Computed values

IrF4(ads) → IrF3(ads) + F(ads) on the Ir(100) surface / r2SCAN+rVV10//rev-vdW-DF2 (remark: this method puts whole depositions too far uphill) / ΔE_r (each adsorbed species calculated separately) -0.73 eV
ZnSnO3 with an amorphous structure, reaction Zn-O + HF → Zn-F + H-O of one molecule with one Zn-O bond, Zn–O scission at a site chosen as representative, 1.93 Å bond, target Zn bound to 4 O, leaving-group O shared by 3 Zn and 1 Sn at 110°, 119° and 126° to the cleaved bond / PBE0-D3(BJ) on r2SCAN+rVV10 geometries (remark: the same calculation in r2SCAN+rVV10 missed its lab check on reaction energies; a learned potential made the glass; other bonds change too; the search is unsure in glasses with a metal; the molecule falls apart with no barrier; the attacked bond doesn't fully break) / energy of reaction from the separated gas molecule and glass, negative when energetically favored -0.42 eV
amorphous SiO2 with a surface OH density of 4.1 nm⁻², reaction O-H* + O-Pd(hfac)* → (O)2Pd* + Hhfac (later ligand exchange; following O-H* + Pd(hfac)2 → O-Pd(hfac)* + Hhfac; the grafted Pd is bonded to one O and one OH of the surface), 1.45 nm² supercell / HSE06-D3(BJ)//r2SCAN+rVV10 with a ωB97M-V cluster correction (remark: not checked against measurements; may be largely strain; one patch of a glass that a learned potential made) / energy of reaction including desorption of the gaseous product 3.35 eV / reaction energy to the bound products, pre-desorption 1.34 eV / desorption energy of the gas-phase product 2.01 eV
Rh(111) with 4.0×10¹⁴ Br/cm² on its terrace, etch step *RhBr2 + *Br → RhBr3(g) (the Rh is an adatom, and takes Br from the terrace), 0.99 nm² surface cell / r2SCAN+rVV10 (remark: not checked against measurements; r2SCAN+rVV10's magnetism here may be an artefact) / E_rxn to the adsorbed product state -0.01 eV
surface reaction SiH3CH3* → SiH2CH3* + H* on silicon-terminated TaSi2(10-12) precovered with 3.9 N(CH3)2/nm², surface cell area 1.53 nm² / RPBE//rev-vdW-DF2 (remark: not checked against measurements; an adsorbed state may be short-lived; the surface itself rearranges) / ΔE_r (each adsorbed species calculated separately) -0.16 eV
CH3CH2I* → C2H5* + I* on EtCp-precovered Mo(110) (2.3 EtCp/nm²), surface cell area 1.75 nm² / r2SCAN+rVV10//rev-vdW-DF2 (remark: not checked against measurements) / ΔE_r (each adsorbed species calculated separately) -2.15 eV
β-Si3N4(0001) terminated with 6.0 NH2/nm² and 6.0 NH/nm², etch step (*N)2(*NH)SiF + HF(g) + NH3(g) → (*N)(*NH)SiF2 + *NH + NH3(g) (HF breaking the Si-N back bond (to *N), with NH3 as the proton's relay), 1.50 nm² surface cell / rev-vdW-DF2//r2SCAN+rVV10 (remark: not checked against measurements) / net reaction energy including product desorption, relative to the separated reactants 0.23 eV / energy of the separated products relative to the separated reactants, at the most favourable site found -0.11 eV / E(adsorbed products) − E(separated reactants) 0.03 eV
AlCl3I* → AlCl3* + I* step on a η2-CuAl(001) slab with Al/Cu termination, Miller indices referred to axes b < c < a / r2SCAN+rVV10//rev-vdW-DF2 (remark: this method puts whole depositions too far uphill) / ΔE_r (each adsorbed species calculated separately) -0.39 eV
bare Ge(100), with buckled dimers (p(2×2)), reaction SiCl3* → SiCl2* + Cl* (further dissociation; following Si2Cl6 → SiCl3* + SiCl3*; the grafted Si is bonded to one Ge of the surface; SiCl3 = trichlorosilyl), 1.28 nm² cell / RPBE//r2SCAN+rVV10 (remark: not checked against measurements) / ΔE_rxn 0.26 eV / E_rxn to the product, at the best site located 0.07 eV
the reaction Al(MeCp)(CH3)* → Al(MeCp)* + CH3* on Al-terminated D023-ZrAl3(110) / RPBE//rev-vdW-DF2 (remark: this method puts whole depositions too far uphill) / ΔE_r (each adsorbed species calculated separately) -0.31 eV
reaction Hf(N(CH3)2)3(Cp)* + H* → Hf(N(CH3)2)3* + CpH* on Si-terminated HfSi(210) (axes b < c < a) / RPBE//rev-vdW-DF2 (remark: this method puts whole depositions too far uphill) / ΔE_r (each adsorbed species calculated separately) -0.53 eV
SiH3Cl* → SiH3* + Cl*, Ni/Si-terminated NiSi(111), 1.9 acac nm⁻² precoverage, 1.54 nm² cell, acac: acetylacetonate / r2SCAN+rVV10//rev-vdW-DF2 (remark: not checked against measurements) / ΔE_r (each adsorbed species calculated separately) -1.28 eV
hydroxylated α-Al2O3(0001), with 15.3 bridging OH per nm², reaction O-H* + (O)2TaCl3* → (O)3TaCl2* + HCl (later ligand exchange; following O-H* + TaCl5 → O-TaCl4* + HCl and then O-H* + O-TaCl4* → (O)2TaCl3* + HCl; the grafted Ta is bonded to two O and one OH of the surface), 1.37 nm² cell / r2SCAN+rVV10 (remark: not checked against measurements) / energy of reaction including desorption of the gaseous product 1.54 eV / reaction energy to the bound products, pre-desorption 0.99 eV / desorption energy of the gas-phase product 0.56 eV
reaction Al(CH3CH(CH2)CH3)(Me-amd)* → Al(CH3CH(CH2)CH3)* + Me-amd* on Al/Cu-terminated θ-CuAl2(101), Me-amd: N,N'-dimethylacetamidinate / r2SCAN+rVV10//rev-vdW-DF2 (remark: this method puts whole depositions too far uphill) / ΔE_r (each adsorbed species calculated separately) 0.35 eV
splitting of AlH(CH3)2Cl* into AlH(CH3)Cl* and CH3* on the NiAl(100) surface with aluminum as the outermost layer / rev-vdW-DF2 (remark: this method puts whole depositions too far uphill; a bond is so stretched that an adsorbate may be little more than its pieces) / ΔE_r (each adsorbed species calculated separately) -0.55 eV
H transfer from HCOOH* to Me-amd* to form HMe-amd* and HCOO* on Co(0001), HMe-amd: N,N'-dimethylacetamidine, Me-amd: N,N'-dimethylacetamidinate / optB88-vdW//rev-vdW-DF2 (remark: not checked against measurements) / ΔE_r (each adsorbed species calculated separately) -0.44 eV